PW91 run on MoMn (Cmmm), +0.5% uniaxial strain along [100] finished: density of states within about 0.2 eV of the Fermi level = 0.979 states/eV per atom, mean Fermi velocity = 4.355 10⁵ m/s, spin polarisation near the Fermi level = 37.87 %, largest spin moment on one atom = 1.552 μB
DFT-PBEsol run on θ-Ga2Cu finished: density of states within about 0.2 eV of the Fermi level = 0.332 states/eV per atom, mean Fermi velocity = 10.81 10⁵ m/s
rVV10 run on ScVBr6 (P-31m), +2% uniaxial strain along [1-100], other dimensions held finished: density of states within about 0.2 eV of the Fermi level = 0.736 states/eV per atom, spin polarisation near the Fermi level = 100 %, largest spin moment on one atom = 1.823 μB, energy relative to the unstrained cell = 0.845 meV/atom, uniaxial stress, positive in tension = 0.454 GPa
BLYP run on PtPdNi2Ge4 (Pm), +0.75% biaxial strain in the (001) plane finished: density of states within about 0.2 eV of the Fermi level = 0.305 states/eV per atom
DFT-PBEsol run on TiTaCSn (P3m1) finished: density of states within about 0.2 eV of the Fermi level = 0.795 states/eV per atom
PBE+D3(BJ) run on TiMoS4 (P-6m2), -0.75% uniaxial strain along [1-100] (remark: doubtful: the average over energy may be far from the value at the Fermi level itself, and can even change the other way) finished: density of states within about 0.2 eV of the Fermi level = 0.194 states/eV per atom
DFT-PBEsol run on Nb2SiAs (P63/mmc) finished: density of states within about 0.2 eV of the Fermi level = 0.419 states/eV per atom
DFT-PBEsol run on Mn3Co2Ni (Cmmm) finished: density of states within about 0.2 eV of the Fermi level = 0.794 states/eV per atom, spin polarisation near the Fermi level = 60.72 %, largest spin moment on one atom = 3.108 μB
DFT-PBE run on YNi2Si2 (I4/mmm), at 6 GPa finished: density of states within about 0.2 eV of the Fermi level = 0.593 states/eV per atom
PBE+D3(BJ) run on AuIn2 (Fm-3m) finished: density of states within about 0.2 eV of the Fermi level = 0.351 states/eV per atom, mean Fermi velocity = 11.37 10⁵ m/s
DFT-PBE run on PdNiGe (Amm2) finished: density of states within about 0.2 eV of the Fermi level = 0.280 states/eV per atom
DFT (LDA) run on NbSSe (P-6m2) finished: density of states within about 0.2 eV of the Fermi level = 0.903 states/eV per atom
DFT-r2SCAN run on FeCoAu (Pmm2) finished: density of states within about 0.2 eV of the Fermi level = 0.666 states/eV per atom, spin polarisation near the Fermi level = -59.87 %, largest spin moment on one atom = 3.079 μB
DFT-PBEsol run on VW2NbC4 (Pmm2), at 5 GPa finished: density of states within about 0.2 eV of the Fermi level = 0.647 states/eV per atom
DFT-PBEsol run on Ni3Cu3Sn2 (Pm), +1.5% biaxial strain in the (001) plane finished: density of states within about 0.2 eV of the Fermi level = 0.542 states/eV per atom
SCAN run on RuCo (Pm-3m) finished: density of states within about 0.2 eV of the Fermi level = 1.164 states/eV per atom, mean Fermi velocity = 4.225 10⁵ m/s, spin polarisation near the Fermi level = 32.43 %, largest spin moment on one atom = 1.945 μB
DFT-PBE run on Hf5CN4 (R-3m) finished: density of states within about 0.2 eV of the Fermi level = 0.290 states/eV per atom
DFT-PBEsol run on RbMoRuAs2 (I-4m2) finished: density of states within about 0.2 eV of the Fermi level = 0.602 states/eV per atom
WC run on CuSe (copper monoselenide) (F-43m) finished: density of states within about 0.2 eV of the Fermi level = 0.783 states/eV per atom, mean Fermi velocity = 5.435 10⁵ m/s
DFT-r2SCAN run on CaPd2As2 (I4/mmm) finished: density of states within about 0.2 eV of the Fermi level = 0.363 states/eV per atom
DFT-r2SCAN run on MgZr2TiBi2 (Immm) finished: density of states within about 0.2 eV of the Fermi level = 0.546 states/eV per atom
PW91 run on InAl3C3 (P-6m2), on the lattice of InGa3C3 finished: density of states within about 0.2 eV of the Fermi level = 0.305 states/eV per atom
DFT-r2SCAN run on MgAu2C2 (P-3m1) finished: density of states within about 0.2 eV of the Fermi level = 0.502 states/eV per atom
DFT-PBE run on Ni4AgAuSn2 (P4/mmm), -1.5% biaxial strain in the (001) plane finished: density of states within about 0.2 eV of the Fermi level = 0.565 states/eV per atom, energy relative to the unstrained cell = 0.783 meV/atom, mean in-plane stress, positive in tension = -0.480 GPa
DFT (LDA) run on ZrSi2CGe2 (Imm2) finished: density of states within about 0.2 eV of the Fermi level = 0.154 states/eV per atom
DFT-r2SCAN run on PdPt3Si4 (Amm2) finished: density of states within about 0.2 eV of the Fermi level = 0.125 states/eV per atom
DFT-PBEsol run on Bi2Pd (I4/mmm), -1.2% biaxial strain in the (001) plane finished: density of states within about 0.2 eV of the Fermi level = 0.400 states/eV per atom, mean Fermi velocity = 9.096 10⁵ m/s
DFT-PBE run on ZnSc2PbO6 (P-6m2), on the lattice of ZnIn2PbO6 (remark: doubtful) finished: density of states within about 0.2 eV of the Fermi level = 0.103 states/eV per atom
DFT-PBE run on Bi2RuAlO6 (P4/mmm) (remark: doubtful) finished: density of states within about 0.2 eV of the Fermi level = 0.359 states/eV per atom
SCAN run on MgCoO2 (P4/mmm) finished: density of states within about 0.2 eV of the Fermi level = 0.335 states/eV per atom, mean Fermi velocity = 3.531 10⁵ m/s, spin polarisation near the Fermi level = -73.10 %, largest spin moment on one atom = 1.139 μB
DFT (LDA) run on ordered Zr0.5Ti0.5Si2 (F222), +2.4% uniaxial strain along [100] finished: density of states within about 0.2 eV of the Fermi level = 0.359 states/eV per atom
DFT (LDA) run on HfTaSnS6 (P3m1), at 3 GPa finished: density of states within about 0.2 eV of the Fermi level = 0.251 states/eV per atom